Computed values

PBEsol on HSE06 geometries predicts that a gallium-site vacancy (VGa) in cubic GaAs (charge -1, spin 1, about C3v symmetry, nucleus: As with 3 Ga at 2.44 to 2.46 Å, with the most spin, mean of 3 alike) (remark: probably depends on the cell's size; rough, as it's sensitive to the k-mesh) has a ⁷⁵As NQCC of 19.5 MHz.

r2SCAN on HSE06 geometries predicts that fluorine on the oxygen site adjacent to arsenic on the silicon site (FO–AsSi) in quartz (SiO2) (P3_221) (charge +1, spin 1/2, about C1 symmetry, nucleus: As with 3 O at 1.69 to 1.72 Å, part of the defect and with the most spin) (remark: this charge is never the stable one) has a ⁷⁵As NQCC of -42.1 MHz and a spin-up minus spin-down electron count in the atom's Voronoi cell of 0.385 electrons.